At the rev-vdW-DF2 level, interstitially dissolved H in the subsurface region of CoSi(100) terminated by Co and Si (8 H adatoms per cell (10.3 nm⁻²), the most weakly bound one moved to its preferred site between 2.15 and 4.3 Å deep while the rest remain adsorbed) (remark: metastable, as a structure with two adatoms bonded lies lower) shows a largest displacement of a host atom (in the cell, from all its H atoms together) of 0.14 Å and a strain energy of the host lattice (in the cell, from all its H atoms together) of 0.43 eV.
According to rev-vdW-DF2, the transition state for diffusion of O into the Al-terminated Al3Ti(110) surface (the most weakly bound atom of an adsorbed layer of 10.0 O atoms/nm² (7 per cell), with the others left on the surface, between its most stable site up to 2.15 Å deep and that 2.15 to 5 Å deep) (remark: the layer reconstructs the surface, and other reconstructions may be lower) has a largest displacement of a host atom (in the cell, from all its O atoms together) of 0.49 Å and a strain energy of the host lattice (in the cell, from all its O atoms together) of 1.64 eV.
According to rev-vdW-DF2, an interstitial N impurity in the subsurface of Mo(321) (stepped) (N in its lowest-energy position at depths up to 2.15 Å, 1.8 atoms nm⁻²) has a largest displacement of a host atom of 0.60 Å and a strain energy of the host lattice of 1.25 eV.
At the rev-vdW-DF2 level, the saddle point for H migration into the Al/Sc-terminated (111) surface of Al3Sc (the most weakly bound atom of an adsorbed layer of 10.3 H atoms/nm² (9 per cell), with the others left on the surface, between its most stable site up to 2.15 Å deep and that 2.15 to 4.3 Å deep) shows a largest displacement of a host atom (in the cell, from all its H atoms together) of 0.25 Å and a strain energy of the host lattice (in the cell, from all its H atoms together) of 0.55 eV.
According to rev-vdW-DF2, atomic carbon on Pd(100) (1.6 C atoms per nm², energetically preferred site) has a largest displacement of a host atom of 0.13 Å and a strain energy of the host lattice of 0.16 eV.
At the rev-vdW-DF2 level, interstitial phosphorus just below the silicon-terminated (112) surface of tetragonal MoSi2 (P in its lowest-energy position at depths up to 2.15 Å, 1.2 atoms nm⁻²) (remark: a host atom moved far off its site; metastable, as a structure with a displaced host atom lies over 1 eV lower) shows a largest displacement of a host atom of 1.22 Å and a strain energy of the host lattice of 4.67 eV.
At the rev-vdW-DF2 level, the transition state for O diffusion into Si-terminated IrSi(011) (axes b < a < c, 1.3 O atoms/nm², between its most stable site on the surface and that up to 2.15 Å deep) shows a largest displacement of a host atom of 0.92 Å and a strain energy of the host lattice of 2.36 eV.
At the rev-vdW-DF2 level, the transition state for Cl diffusion into Si-terminated NiSi2(111) (2.0 × 10¹⁴ Cl atoms/cm², between the preferred subsurface site in the top 2.58 Å and the preferred site 2.58–5.16 Å deep) (remark: a whole plane shifted sideways, so it may depend on the slab's size) shows a largest displacement of a host atom of 1.03 Å and a strain energy of the host lattice of 4.06 eV.